formula & system & functional & result \\
\hline
gaseous MoCl4(OtBu) & name: (tert-butoxo)tetrachloromolybdenum & ωB97X-D3(BJ) & maximum Cl–Mo–O valence angle 110 deg \\
gaseous MoCl4(OEt) & name: tetrachloro(ethoxo)molybdenum & ωB97X-D3(BJ) & maximum Cl–Mo–O valence angle 120 deg \\
gaseous MoCl5(OH)⁻ & doublet, anion of: pentachloro(hydroxo)molybdenum & ωB97X-D3(BJ) & maximum Cl–Mo–O valence angle 161 deg \\
gaseous MoO2FCl⁺ & doublet, cation of: chlorofluorodioxomolybdenum & ωB97X-D3(BJ) & maximum Cl–Mo–O valence angle 110 deg; smallest F–Mo–O valence angle 110 deg; maximum F–Mo–O valence angle 113 deg; O–Mo–O angle 100 deg \\